DFT results

Crystal	Symmetry	System	Method	1/τ_POP (electrons, pure crystal, 900 K) [per ps]	Seebeck coefficient calculated with AMSET at 900 K and an electron concentration of 10¹⁹ cm⁻³ [μV K⁻¹]
BiZn₂Sb₃	P4₁	temperature: 900, bands: hse06, carriers: electrons, doping: 19	AMSET without the carriers' screening of phonons (r2SCAN's bands fitted to HSE06's, with spin-orbit coupling)	22.0	-488